Calculated properties

CuI:Li (N_Li = 10^16.5 cm⁻³, T_growth = 200 °C, anion share = 0.7) by HSE (33% exact exchange) defect energies in mass action (remark: an upper limit) → log₁₀ of the concentration of compensating charges in cm⁻³ 12
SnS:Na (N_Na = 10^19 cm⁻³, T_growth = 350 °C, anion share = 1) by VASP (PBEsol with hybrid band edges) (remark: an upper limit) → log₁₀ of the concentration of compensating charges in cm⁻³ 12
crystal of GaAs with magnesium doping of 10^16.4 per cm³, thermally annealed at 400 °C following 500 °C growth at anion share 0.5 under hydrogen at 10^−1 bar by our DFT code (r²SCAN) (remark: an upper limit) → log₁₀ of the concentration of compensating charges in cm⁻³ 12
GaSb:Be (N_Be = 10^18.83 cm⁻³, T_growth = 400 °C, anion share = 0.7) by HSE (33% exact exchange) defect energies in mass action (remark: an upper limit) → log₁₀ of the concentration of compensating charges in cm⁻³ 12
CuI-based alloy (CuBr fraction: 20%, dopant: Li, doping level: 10^16.5/cm³, growth temp.: 200 °C, anion share: 0.9) by HSE (33% exact exchange) defect energies in mass action (remark: an upper limit) → log₁₀ of the concentration of compensating charges in cm⁻³ 12
GaSe, doped with 10^20.5 cm⁻³ P, grown at 500 °C with anion share 1 and 10^0 bar of hydrogen, annealed at 500 °C by our DFT code (r²SCAN) (remark: an upper limit) → log₁₀ of the concentration of compensating charges in cm⁻³ 12
crystal of WS2 with niobium doping of 10^20.65 per cm³, thermally annealed at 600 °C following 950 °C growth at anion share 0.6 under hydrogen at 10^−3.5 bar by our DFT code (r²SCAN) (remark: hydrogen from H2 or its compound with the anion, whichever gives it the lower chemical potential; an upper limit) → log₁₀ of the concentration of compensating charges in cm⁻³ 12
GaAs, doped with 10^18.7 cm⁻³ Be, grown at 900 °C with anion share 0 by our DFT code (r²SCAN) (remark: an upper limit) → log₁₀ of the concentration of compensating charges in cm⁻³ 12
crystal of SnO2 with aluminum doping of 10^15.2 per cm³, thermally annealed at 750 °C following 800 °C growth at anion share 1 under hydrogen at 10^−1 bar by VASP (PBEsol) (remark: hydrogen from H2 or its compound with the anion, whichever gives it the lower chemical potential; an upper limit) → log₁₀ of the concentration of compensating charges in cm⁻³ 12
WSe2 with 20% WS2, doped with 10^20.61 cm⁻³ Ta, grown at 900 °C with anion share 0.8 by VASP (PBEsol with hybrid band edges) (remark: an upper limit) → log₁₀ of the concentration of compensating charges in cm⁻³ 12
InP, doped with 10^15.5 cm⁻³ Mg, grown at 600 °C with anion share 0.7 by our DFT code (r²SCAN) (remark: an upper limit) → log₁₀ of the concentration of compensating charges in cm⁻³ 12
Cu2O, doped with 10^17 cm⁻³ Li, grown at 920 °C with anion share 1 by HSE06 defect energies in mass-action equilibrium → log₁₀ of the concentration of compensating charges in cm⁻³ 14.41